{"formula": "intermetallic Pd2Au5Ag", "sg": "Pbam, orthorhombic", "xc": "BLYP", "electronic density of states near the Fermi level (within about 0.4 eV) [states/eV per atom]": 0.320}